First-principles data

Formula & Symmetry & Method & Result \\
\hline
CaCdLi$_{4}$O$_{4}$ & No. 10 & r2SCAN meta-GGA & computed band gap E$_{g}$ 3.56 eV \\
H$_{3}$LiMg & No. 155 & r2SCAN meta-GGA & magnetic moment 0.00 μ_B/atom \\